First-principles data

We ran HSE06 on BaSr3Zr4O12 in P-42m and found that its density is 5.637 g cm⁻³, its mean nearest-neighbour distance is 2.203 Å, its unit cell dimension a is 5.809 Å, its c is 8.356 Å and its mean Ba-site bond distance (CN = 4) is 2.729 Å. We ran PBEsol on tetragonal Y4Zn4AlPb in P4/m, #83 (-1.6% isotropic strain within the (100) plane) and found that its density of states N(E) averaged over approximately EF ± 0.2 eV is 0.676 states/eV per atom, its strain energy per atom is 5.008 meV atom⁻¹ and its average in-plane stress (tensile positive) is -2.334 GPa. When NiCu6Al in P4/mmm is calculated with HSE06, the V/N is 12.0 A^3/atom. When hexagonal Ti2AlN in P63/mmc, #194 (+1.6% strain along [0001], no Poisson relaxation) is calculated with PBEsol, the density of states N(E) averaged over approximately EF ± 0.2 eV is 0.469 states/eV per atom, the strain energy per atom is 2.958 meV atom⁻¹ and the axial stress under uniaxial loading (tensile positive) is 4.574 GPa. We ran HSE12s on 1T-palladium diselenide (+2.4% strain along [0001], no Poisson relaxation) and found that its density of states N(E) averaged over approximately EF ± 0.2 eV is 0.295 states/eV per atom and its average vF is 4.590 10⁵ m/s. We ran MACE-MPA-0 (machine-learned potential) on NiPdTi2 in Pm (remark: doubtful) and found that its V/N is 14.6 A^3/atom. When ZnGa2O4 in Cmcm is calculated with vdW-DF3-opt1, the computed smallest direct gap is 1.942 eV. When orthorhombic Co4VGe in Pmc21, #26 is calculated with WC, the density of states N(E) averaged over approximately EF ± 0.4 eV is 0.974 states/eV per atom and the spin polarisation near the Fermi level is -13.72 %. We ran DD-RSH-CAM on C4Cl3CoO4Ge in R3 (at 0.5 GPa) and found that its computed energy band gap is 7.04 eV. We ran r2SCAN on HBr phase III in Cmc21 and found that its computed smallest direct gap is 5.128 eV. When tetragonal CsRbH2 in P4/mmm, #123 (-2.4% isotropic strain within the (110) plane) is calculated with AM05, the strain energy per atom is 2.742 meV atom⁻¹ and the average in-plane stress (tensile positive) is -0.761 GPa. When triclinic Zr8OsRu in P-1, #2 (+1.6% strain along [001], no Poisson relaxation) is calculated with HSE06, the computed energy band gap is 0.00 eV. When monoclinic Sr2AgAl in P21/m, #11 is calculated with BEEF-vdW, the V/N is 33.6 A^3/atom. When orthorhombic FeCoPtMn5 in Pmm2, #25 is calculated with PBEsol (remark: doubtful), the V/N is 11.3 A^3/atom. When monoclinic C28H32CdO9 in C2, #5 is calculated with r2SCAN+D3(BJ), the minimum distance from Cd to its nearest neighbors is 2.248 Å and the maximum first-shell bond length around cadmium is 2.795 Å. When trigonal Ti2N2Te in P-3m1, #164 is calculated with TM, the density of states N(E) averaged over approximately EF ± 0.2 eV is 0.284 states/eV per atom.